Calculated properties

- cubic TiC (titanium carbide) in No. 225, Os diffusing by the vacancy mechanism, replacing carbon, with a carbon-site vacancy as its partner: r2SCAN meta-GGA q$_{Bader}$(Os) at the transition state -0.37 e, local magnetic moment on Os in the transition state 0 μ_B, V$_{rel}$ (saddle point) 19.4 Å^3, minimum Os-C distance at the transition state 1.98 angstrom, minimum Os-Ti distance at the transition state 2.21 angstrom
- hexagonal Al1 N1 Ti2 in No. 194, Os-on-Al substitution: r2SCAN meta-GGA q$_{Bader}$(Os) -3.10 e, atomic magnetic moment of osmium 0 μ_B, defect relaxation volume -2.5 Å^3, minimum Os-Ti distance 2.80 angstrom, minimum Os-Al distance 2.88 angstrom
- cubic Mo (molybdenum) in No. 229, substitutional Os: r2SCAN meta-GGA q$_{Bader}$(Os) -1.23 e, atomic magnetic moment of osmium 0 μ_B, defect relaxation volume -1.5 Å^3, minimum Os-Mo distance 2.74 angstrom